First-principles data

orthorhombic Hf2Pb (Cmcm, #63), with the lattice vectors of Ti2Pb | optB88-vdW | density of electronic states g(E) within roughly 0.2 eV on either side of the Fermi level 0.697 states/eV per atom
monoclinic CaCu2Sn2 (C2/m, #12) | HSE06 hybrid DFT | density of electronic states g(E) within roughly 0.2 eV on either side of the Fermi level 0.280 states/eV per atom | modulus of rigidity (Hill average) 31.05 GPa | VRH Young's modulus 80.17 GPa | ν (Hill average) 0.291 | polycrystalline longitudinal sound velocity 4.100 km/s | transverse acoustic velocity vT in polycrystalline form 2.227 km/s